DFT results

Q: What does PBEsol on HSE06 geometries give for Si on Hf's site next to interstitial O in HfZrO4 in Pc (polar orthorhombic phase, Hf and Zr in alternate (001) planes, charge +1, spin 1/2, about C1 symmetry) (remark: this charge is never the stable one)?
A: The net spin magnetization summed over all Hf sites is 0.01 electrons, the net spin magnetization summed over all O sites is 0.99 electrons, the net spin magnetization summed over all Si sites is 0.00 electrons and the net spin magnetization summed over all Zr sites is 0.00 electrons.

Task: estimate the PBEsol on HSE06 geometries result for a defect pair of an O self-interstitial and W incorporated on the Hf sublattice in monoclinic HfO2 (charge -1, spin 1/2, about C1 symmetry).
Answer: net spin magnetization summed over all Hf sites 0.04 electrons, net spin magnetization summed over all O sites 0.25 electrons and net spin magnetization summed over all W sites 0.70 electrons